amorphous InGaZnO4 (cooled at 3 K/ps), In atom (bonded to 5 O; 3.20 Å from the defect) at an O vacancy holding one H (charge -1; as H on metal; the missing O was bonded to 1 In and 2 Ga; nearest metals Ga at 1.6 Å, In at 1.6 Å, Ga at 2.2 Å, In at 3.1 Å and Ga at 3.6 Å) / HSE06 on r2SCAN geometries (remark: such values missed their lab check, which had only other elements; a learned potential made the glass; metals trap two of the electrons, and in HSE06 such forms are almost never as stable as charge +1; the sign means little, as η is near 1) / C_Q (e²qQ/h) of ¹¹⁵In: 149 MHz